{"compound": "Y₂Ag₂Se₃S", "space_group": "Cm", "method": "r2SCAN meta-GGA", "remark": "without LO-TO splitting", "highest zone-center phonon [cm⁻¹]": 276}